r2SCAN predicts that hexagonal Hf6Ge2B (P-62m) has a formation energy per atom of -0.63 eV/atom.
r2SCAN+U+rVV10 predicts that monoclinic thallium copper mercury chloride Tl2CuHgCl6 (C2/m) has a magnitude of the Cu spin magnetic moment with spin-orbit coupling of 0.56 Bohr magnetons.
HSE06 predicts that orthorhombic nickel platinum germanide Ni2Pt3Ge (Cmmm) has a calculated bandgap energy of 0.00 eV.
r2SCAN predicts that Hf6MnIr5 (Immm) has an interband contribution to ε2 at 3 eV of 15 and an interband contribution to ε2 at 5 eV of 14.